[r2SCAN+rVV10] wurtzite AlN with Lu on 33.3% of the cation sites, (0001) film at -1% biaxial strain, one quasi-random Al32Lu16N48 cell, single domain: e33 (clamped-ion) = -0.55 C/m², internal-strain term of e33 = 2.42 C/m², unrelaxed-ion elastic constant C33 = 380 GPa